DFT results

| formula | space group | system | functional | remark | result |
|---|---|---|---|---|---|
| Sn2CTe6 | C222 | - | GGA-PBE | - | E_form 0.4 eV atom⁻¹ |
| In3GaTeSe3 | P3m1 | - | PET-OMat-S+D3(BJ) (machine-learned potential) | - | softest optical mode frequency at q = 0 (negative if unstable) 21.13 cm-1 |
| AlYScN3 | P3m1 | lattice parameters set to ScInAlN3 values | HSEsol | - | calculated minimum direct band gap 2.386 eV |
| Cr3SiP | P-421m | - | MACE-MPA-0 (machine-learned potential) | - | atomic volume 13 Å^3/atom |
| Ga4Mo | Immm | under an applied pressure of 2 GPa | GGA-PBEsol | - | a-axis length 3.821 Å; lattice parameter b 5.880 Å; unit cell dimension c 7.372 Å; ρ_calc 7.516 g cm⁻³; mean nearest-neighbour distance 2.429 Å |
| TiWS2Se2 | Cm | - | GFN1-xTB (tight binding) | - | atomic volume 18 Å^3/atom |
| Ga4Al3N7 | R3m | - | GGA-PBEsol | - | atomic volume 11 Å^3/atom |
| PbB2GeO6 | R-3 | - | r²SCAN | doubtful: it includes the strain energy of another functional's geometry | E_form -2.2 eV atom⁻¹ |
| CsMn3P5O19 | Cm | - | r²SCAN | - | largest on-site spin moment 2.860 μB |
| rorisite (CaFCl) | P4/nmm | +2.4% biaxial strain in the (100) plane | r²SCAN | - | E_strained − E_unstrained 5.297 meV per atom; mean in-plane normal stress in the tension-positive convention 2.249 GPa |
| InAl5As6 | P3m1 | - | GFN1-xTB (tight binding) | - | atomic volume 22 Å^3/atom |
| cubic InAgCs2Cl6 | - | +2% uniaxial strain parallel to [111] | HSE06@PBE | - | calculated energy band gap 2.3 eV |